We ran LAK on r²SCAN geometries on a Ga atom (bonded to 4 O; to 5 O without the defect; 2.05 Å from the defect) at an O vacancy (charge 0; the missing O was bonded to 3 Ga; nearest metals Ga at 1.5 Å, Ga at 1.6 Å, Ga at 2.1 Å, Ga at 3.2 Å and Ga at 3.4 Å) in non-crystalline Ga2O3 (remark: such values missed their lab check; a learned potential made the glass) and found that its NQCC C_Q for Ga-71 is 25.6 MHz. When a Ga atom (bonded to 4 O; 3.92 Å from the defect) at an O vacancy (charge 0; the missing O was bonded to 2 Ga and 1 Zn; nearest metals Ga at 1.4 Å, Zn at 1.8 Å, Ga at 2.0 Å, Zn at 3.1 Å and Zn at 3.2 Å) in amorphous Ga-Zn-O with Ga:Zn = 1:1 is calculated with r2SCAN (remark: such values missed their lab check; a learned potential made the glass), the NQCC C_Q for Ga-71 is -13.3 MHz and the asymmetry parameter η of the electric field gradient tensor is 0.80.